The reaction Zr* + 4 F* + 3 Htfac(g) → Zr vacancy + ZrF(tfac)3(g) + 3 HF(g) (tfac = trifluoroacetylacetonate) at a top Zr atom (originally bonded to 6 F; already out on the surface, 6.4 Å from its lattice site) on fluorinated (-111) facet of m-ZrO2 carrying 18.0 F per square nanometre (rebuilt surface geometry, in-plane cell area 1.33 nm²) was studied in r2SCAN+rVV10 (remark: this method missed its lab check on which materials etch; the surface has many rebuilt forms, and lower ones may exist; the surface is metastable, as it has a lower form), where its overall reaction energy per atom removed equals 2.20 eV.